DFT results

At the DD-PBE0 on HSE06 geometries level, the S-C pair (S_N–C_N) in wurtzite AlN (charge +1, spin 1/2, about Cs symmetry, nucleus: Al with 3 N at 1.85 to 1.86 Å and 1 S at 2.21 Å, 3.15 Å from the atom with the most spin) (remark: the isotropic part lacks core polarization) shows an isotropic ²⁷Al HFCC of 6.14 MHz and a ²⁷Al dipolar hyperfine coupling b (A∥ = a_iso + 2b) of 0.58 MHz.

At the PBEsol on HSE06 geometries level, the Ga-Al pair (Ga_Hf–Al_Hf) in ordered Hf0.5Zr0.5O2 (Pc, no. 7) (polar orthorhombic phase, Hf and Zr in alternate (001) planes, charge -1, spin 1/2, about C1 symmetry, nucleus: Al with 6 O at 1.85 to 2.04 Å, part of the defect, 1.85 Å from the atom with the most spin) (remark: this charge is never the stable one; the isotropic part lacks core polarization) shows an isotropic ²⁷Al HFCC of -25.6 MHz and a ²⁷Al dipolar hyperfine coupling b (A∥ = a_iso + 2b) of 1.18 MHz.

At the r²SCAN on HSE06 geometries level, C on Al's site next to Ge on Al's site in α-Al2O3 (R-3c) (charge -1, spin 1/2, about C3 symmetry, nucleus: Al with 6 O at 1.84 to 1.98 Å, 3.1 Å from the atom with the most spin, mean of 3 alike) (remark: this charge is never the stable one; the isotropic part lacks core polarization) shows an isotropic ²⁷Al HFCC of 4.56 MHz and a ²⁷Al dipolar hyperfine coupling b (A∥ = a_iso + 2b) of 0.66 MHz.

According to PBEsol on HSE06 geometries, the Ti-Al pair (Ti_Hf–Al_Si) in tetragonal Hf1 O4 Si1 (I41/amd, no. 141) (charge +2, spin 3/2, about C1 symmetry, nucleus: Al with 4 O at 1.69 to 1.81 Å, part of the defect, 1.81 Å from the atom with the most spin) (remark: the isotropic part lacks core polarization) has an isotropic ²⁷Al HFCC of -11.8 MHz and a ²⁷Al dipolar hyperfine coupling b (A∥ = a_iso + 2b) of -0.32 MHz.

According to HSE06 hybrid DFT, the Al-Al pair (Al_Si–Al_Si) in tetragonal O4 Si1 Zr1 (I41/amd, no. 141) (charge -1, spin 1/2, about Cs symmetry, nucleus: Al with 4 O at 1.73 Å, part of the defect, 3.3 Å from the atom with the most spin) (remark: this charge is never the stable one; the isotropic part lacks core polarization) has an isotropic ²⁷Al HFCC of -2.67 MHz and a ²⁷Al dipolar hyperfine coupling b (A∥ = a_iso + 2b) of 0.42 MHz.

At the PBEsol on HSE06 geometries level, the F-Al pair (F_O–Al_Zr) in monoclinic ZrO2 (P21/c, no. 14) (charge +1, spin 1/2, on the O site with 3 Zr at a mean 2.09 Å, about C1 symmetry, nucleus: Al with 5 O at 1.85 to 1.98 Å, part of the defect, 2.93 Å from the atom with the most spin) (remark: a lower, rearranged state exists; the isotropic part lacks core polarization) shows an isotropic ²⁷Al HFCC of -3.18 MHz and a ²⁷Al dipolar hyperfine coupling b (A∥ = a_iso + 2b) of 0.42 MHz.

According to DD-PBE0 on HSE06 geometries, the S-Al pair (S_O–Al_Si) in alpha-quartz SiO2 (charge 0, spin 1/2, about C1 symmetry, nucleus: Al with 3 O at 1.69 to 1.71 Å and 1 S at 2.33 Å, part of the defect, 2.33 Å from the atom with the most spin) (remark: the isotropic part lacks core polarization) has an isotropic ²⁷Al HFCC of -13.6 MHz and a ²⁷Al dipolar hyperfine coupling b (A∥ = a_iso + 2b) of -0.15 MHz.